First-principles data

Q: What does PBEsol on HSE06 geometries give for Mo substituting for Si (Mo<sub>Si</sub>) in 4H-silicon carbide (4H polytype, charge -1, spin 3/2, on the quasi-cubic site of Si, about Cs symmetry, nucleus: C with 3 Si at 1.85 Å and 1 Mo at 2.09 Å, 2.09 Å from the atom with the most spin)?
A: The isotropic ¹³C hyperfine coupling constant is -9.01 MHz, the dipolar part of the ¹³C hyperfine interaction, (A∥ − A<sub>iso</sub>)/2 is 0.51 MHz and the local spin population from Voronoi analysis is 0.074 electrons.

Q: What does r2SCAN on HSE06 geometries give for substitutional Hg (Hg<sub>C</sub>) in C (carbon) (Fd-3m) (charge +1, spin 3/2, about Td symmetry, nucleus: C with 4 C at 1.52 to 1.55 Å, 2.27 Å from the atom with the most spin, mean of 12 alike) (remark: in a test radical the isotropic part was over 25% off the all-electron value)?
A: The isotropic ¹³C hyperfine coupling constant is 11.6 MHz and the dipolar part of the ¹³C hyperfine interaction, (A∥ − A<sub>iso</sub>)/2 is 1.77 MHz.